DFT results

Within DFT (PBEsol), Fe(Pt)[0] in Fe3Pt [No. 223] (supercell of 32 atoms) is found to have a density of states within about 0.4 eV of the Fermi energy of 0.834 states/eV per atom, an electron spin polarization in an energy window around E_F of -38.91 %, a net μ_spin per cell of 69.85 μ_B and a largest atomic spin magnetic moment of 2.748 μ_B.
A neutral Pt vacancy in Pt3Pd3Ge2Si [P3] (27-atom cell) was studied in DFT (r2SCAN), where its density of states within about 0.4 eV of the Fermi energy equals 0.226 states/eV per atom.
Zr substituting for Ta in TaAu5 [Amm2] (1 in 6) was studied in MVS, where its density of states within about 0.4 eV of the Fermi energy equals 0.474 states/eV per atom.
Pt substituting for Al in A15 Nb3Al [Pm-3n] (25% Pt) was studied in DFT (PBEsol), where its density of states within about 0.4 eV of the Fermi energy equals 1.036 states/eV per atom.
Within HSE06+D3(BJ), Se substituting for S (site 1 of 4) in ZrWMo2S8 [P-6m2] (1 in 24) (remark: doubtful: the cells may differ in a second way, such as a distortion that only some of them made, so their differences needn't come from the stated change) is found to have a density of states within about 0.4 eV of the Fermi energy of 0.090 states/eV per atom.
rock-salt titanium carbide was studied in hybrid DFT (HSE06), where its density of states within about 0.4 eV of the Fermi energy equals 0.088 states/eV per atom.
V(Rh)[0] in ZrMnRh2 [No. 123] (supercell of 32 atoms) was studied in DFT (r2SCAN) (remark: not the ground state), where its density of states within about 0.4 eV of the Fermi energy equals 0.314 states/eV per atom, its electron spin polarization in an energy window around E_F equals -31.49 % and its net μ_spin per cell equals 36.48 μ_B.
Within r²SCAN+SOC, Re(Hf) in B1 hafnium carbide (on 1 of 16 sublattice sites) is found to have a density of states within about 0.4 eV of the Fermi energy of 0.252 states/eV per atom.
V(Ga)[0] (5-fold site) in Ca2Cu4ZnGa3 [No. 115] (supercell of 30 atoms) was studied in hybrid DFT (HSE06), where its density of states within about 0.4 eV of the Fermi energy equals 0.385 states/eV per atom.
Hf(U) in UReB3 [No. 194] (on 1 of 6 sublattice sites) was studied in DFT-LDA, where its density of states within about 0.4 eV of the Fermi energy equals 0.537 states/eV per atom.
Ga(B) in Pt3B2 [No. 167] (on 1 of 16 sublattice sites) was studied in r²SCAN+rVV10+SOC, where its density of states within about 0.4 eV of the Fermi energy equals 0.150 states/eV per atom.
Zr(Ti) in Ti2W5 [No. 69] (25% Zr substitution) was studied in vdW-DF-C09, where its density of states within about 0.4 eV of the Fermi energy equals 0.815 states/eV per atom.
Within HSEsol, Zr(La) in LaPtBN [No. 129] (on 1 of 8 sublattice sites) is found to have a density of states within about 0.4 eV of the Fermi energy of 0.208 states/eV per atom.
V substituting for Mn in TiNbMnRu [P4mm] (1 in 8) was studied in BEEF-vdW, where its density of states within about 0.4 eV of the Fermi energy equals 0.508 states/eV per atom.
Au(Pd) (site 1 of 2) in palladium trifluoride [No. 150] (on 1 of 9 sublattice sites) was studied in DFT (r2SCAN), where its density of states within about 0.4 eV of the Fermi energy equals 0.299 states/eV per atom.
Ga(Al) (site 2 of 3) in InAl3N2P2 [No. 156] (on 1 of 12 sublattice sites) was studied in DFT (r2SCAN), where its density of states within about 0.4 eV of the Fermi energy equals 0.076 states/eV per atom.